First-principles data

[GGA-PBEsol] PtCu3Al8 (space group C222), -1% biaxial strain in the (100) plane (remark: doubtful): ΔE vs. the undeformed cell = 2.306 meV/atom
[PET-MAD-S 1.6 (machine-learned potential)] NaMgP (space group P63mc), +2.25% biaxial strain in the (0001) plane, other dimensions held: ΔE vs. the undeformed cell = 9.544 meV/atom, average in-plane stress (tensile positive) = 2.599 GPa
[PW91] tetragonal KMgSb (space group P4/nmm), (001)-plane biaxial strain: -4.5%, cell clamped out of plane (remark: doubtful: the result may have an error that comes from the set-up or the analysis): electron effective mass m* = 0.32 m₀
[GGA-PBE] tetragonal ordered Ta₀.₇₅Nb₀.₂₅Ru (space group I4/mmm): electronic density of states near the Fermi level (within about 0.2 eV) = 0.872 states/eV per atom